compound	symmetry	case	theory	substitution energy E_sub [eV]
BaCdOSe	P6_3mc, #186	Cu replacing Cd, 1 of 8 replaced	r2SCAN meta-GGA	1.75
Ta2WMoO11	R3m	Zr substituting for Ta (site 2 of 2), 1 in 4	r2SCAN+rVV10	1.37